Calculated properties

1. chalcopyrite zinc tin phosphide: r²SCAN+rVV10 volumetric mass density 4.57 g/cm3, signed distance to the hull of all other phases (positive above) -32 meV atom⁻¹, cohesive energy of the solid 3.33 eV per atom; vs lab value: density 4.53 g/cm³ (chalcopyrite, from lattice constants)